Simulation summary

According to PBE, AgInOS (space group P3m1, no. 156) has a density of electronic states g(E) within roughly 0.2 eV on either side of the Fermi level of 0.407 states/eV per atom.
At the PBE level, HfZrVTe₆ (space group P3m1, no. 156) (+3% uniaxial strain along [1-100]) shows a density of electronic states g(E) within roughly 0.2 eV on either side of the Fermi level of 0.472 states/eV per atom, a spin polarisation of the electronic states near the Fermi level of 41.20 % and a max. atomic spin moment ms of 1.966 μB.
According to r²SCAN+rVV10, Mg₂CuGeO₄ (space group Cm, no. 8) (-0.75% uniaxial strain along [001]) has a density of electronic states g(E) within roughly 0.2 eV on either side of the Fermi level of 0.307 states/eV per atom.
According to r²SCAN, GaSb (space group Pm3̄m, no. 221) has a density of electronic states g(E) within roughly 0.2 eV on either side of the Fermi level of 0.518 states/eV per atom and a mean Fermi velocity ⟨vF⟩ of 12.70 10⁵ m/s.